Ra2Au3Ge5 in Ibam by PBEsol, Reuss's bound at 300 K → B_R (300 K, PBEsol) 64.9 GPa
LaTaN2Se in P4mm, temperature: 300 by Boltzmann equation in PET-MAD, on a structure that the potential relaxed and DFT didn't → proportion of lattice thermal conductivity due to interband phonon tunnelling at 300 K (Boltzmann transport, machine-learned interatomic potential) 3 %, four-phonon scattering fraction for heat-carrying phonons at 300 K (BTE, MLIP) 8 %, mean free path above which phonons carry half of the heat at 300 K (Boltzmann transport, machine-learned potential) 20.1 nm
LiSbTe2 in R-3m, gap: HSE06, wavelength: 589, thickness: 500 by r2SCAN+rVV10 → theoretical Kane energy parameter of the lowest vertical band-to-band transition 0.83 eV
Na2MgSiS4 in I-42m by r2SCAN → V/N 20.2 Å^3/atom
K2NbOBr5 in P2, NM calculation by r2SCAN+rVV10 → V/N 31.6 Å^3/atom
LuPdAs in Pnma by a learned potential, Reuss's bound at 300 K, on a structure that the potential relaxed and DFT didn't → Reuss bulk modulus at 300 K from a machine-learning interatomic potential 120 GPa
tin(II) bromide iodide in Imma by r2SCAN+rVV10 → average electron effective mass 0.21 m_e
gallium(III) oxide in Cc by HSE06 → theoretical band gap 4.05 eV; vs experimental value: Ga2O3 (C2/m): band gap = 4.9 eV (direct)